Calculated properties

Compound; Symmetry; Case; Functional; Calculated electronic band gap [eV]
Fe3CoPtNi; P3m1; ε_biax = -2.25% in the (0001) plane, all other strains zero; DFT (PBEsol); 0.0